First-principles data

Formula & Space group & Method & Result \\
\hline
NbSeS & P-3m1 & r2SCAN+rVV10 & product of resistivity and electron mean free path along the least favourable axis 93.9 ×10⁻¹⁶ Ω m²; transport spin polarization 26 % \\
ScPd2Au2 & C2/m & r2SCAN & product of resistivity and electron mean free path along the least favourable axis 25.6 ×10⁻¹⁶ Ω m² \\
TlCuSbSe3 & P2_1/m & r2SCAN+rVV10 & product of resistivity and electron mean free path along the least favourable axis 102 ×10⁻¹⁶ Ω m² \\
Mg7Ag12Ga & R3m & r2SCAN & product of resistivity and electron mean free path along the least favourable axis 15.7 ×10⁻¹⁶ Ω m² \\
Fe4Pt & I4/m & r2SCAN & product of resistivity and electron mean free path along the least favourable axis 10.4 ×10⁻¹⁶ Ω m²; transport spin polarization 54 % \\
Mn5S8 & C2/m & r2SCAN & product of resistivity and electron mean free path along the least favourable axis 53.5 ×10⁻¹⁶ Ω m²; transport spin polarization 100 % \\
La4C5 & Pbam & r2SCAN & product of resistivity and electron mean free path along the least favourable axis 35.1 ×10⁻¹⁶ Ω m² \\
Y2CrZnC & P4/mmm & r2SCAN & product of resistivity and electron mean free path along the least favourable axis 32.1 ×10⁻¹⁶ Ω m²; transport spin polarization 27 % \\
Y4MgRu2Zn & R-3m & r2SCAN & product of resistivity and electron mean free path along the least favourable axis 16.5 ×10⁻¹⁶ Ω m² \\
HfTiBiP & P-3m1 & r2SCAN & product of resistivity and electron mean free path along the least favourable axis 47.3 ×10⁻¹⁶ Ω m² \\
EuPt4B & P6/mmm & r2SCAN & product of resistivity and electron mean free path along the least favourable axis 18.0 ×10⁻¹⁶ Ω m²; transport spin polarization -30 % \\
BaPd4B & Pnma & r2SCAN & product of resistivity and electron mean free path along the least favourable axis 60.8 ×10⁻¹⁶ Ω m² \\
Ag6Zn3In & P21/m & r2SCAN & product of resistivity and electron mean free path along the least favourable axis 13.0 ×10⁻¹⁶ Ω m² \\
Y6Sb3TeSe2 & C2/m & r2SCAN+rVV10 & product of resistivity and electron mean free path along the least favourable axis 25.1 ×10⁻¹⁶ Ω m² \\
In5Ga3 & Cmmm & r2SCAN & product of resistivity and electron mean free path along the least favourable axis 9.40 ×10⁻¹⁶ Ω m² \\
Sr5Sn4 & C2/m & r2SCAN & product of resistivity and electron mean free path along the least favourable axis 183 ×10⁻¹⁶ Ω m² \\